Simulation summary

1. AgZn$_{2}$InS$_{4}$ (space group I$\bar{4}$2m): r2SCAN+rVV10 rigidity modulus 22 GPa, Young's modulus (Y) 61 GPa
2. cubic BaZrO3 (space group Pm-3m), (100) surface: r²SCAN surface energy σ 1.18 J/m^2
3. RbRhBi$_{3}$ (space group I4mm): r2SCAN+rVV10 density ρ 9.22 g cm⁻³, E$_{compound}$ − E$_{competing}$ phases 77 meV atom⁻¹, cohesive energy 3.11 eV/atom, density of states at the Fermi energy 0.31 per eV per atom
4. BaZn(CO$_{3}$)$_{2}$ (space group R$\bar{3}$): r2SCANh theoretical direct band gap 5.58 eV, density ρ 4.34 g cm⁻³, E$_{compound}$ − E$_{competing}$ phases 25 meV atom⁻¹
5. AuPd8Te2 (space group No. 12): r²SCAN magnetic moment per atom 0.00 μB/atom
6. LiBa$_{2}$Ge (space group R3m): rev-vdW-DF2 density ρ 3.66 g cm⁻³, E$_{compound}$ − E$_{competing}$ phases 40 meV atom⁻¹, density of states at the Fermi energy 0.74 per eV per atom
7. Ag2SiO3 (space group P212121), (011) surface: GGA-PBEsol ionization energy 5.50 eV
8. Ba6ThO8 (space group Fm-3m), (111) surface: r²SCAN surface energy σ 0.68 J/m^2